Electrons as charge carriers in B-O5V2 was studied in r2SCAN + SOC, where its Seebeck coefficient at 900 K (doping 1e+18 per cm³) equals -765 μV/K, its Seebeck coefficient at 900 K (doping 1e+19 per cm³) equals -568 μV/K, its Seebeck coefficient at 900 K (doping 1e+20 per cm³) equals -370 μV/K and its Seebeck coefficient at 900 K (doping 1e+21 per cm³) equals -180 μV/K.